formula & space group & functional & result \\
\hline
PuCeI4 & Imma, orthorhombic & r2SCAN+U & states at the Fermi level 0.53 per eV per atom \\
Li3CaVN3 & R-3 & r2SCAN meta-GGA & volume 11.3 Å³/atom \\
TiZrCS & P63mc, hexagonal & r2SCAN meta-GGA & interband ε2 (3 eV) 9.9; interband ε2 (5 eV) 12 \\
PdSe2S4Cl2 & P-1, triclinic & r2SCAN+rVV10 & mean electron mass 1.80 m_e \\